Computed values

[BLYP] Ti4Ge2Ni5Si (C2) (remark: doubtful: it includes the strain energy of another functional's geometry): Ti2GeSi3–Ti2GeNi3 mixing energy (C2 endmembers as reference) = 12.75 meV/atom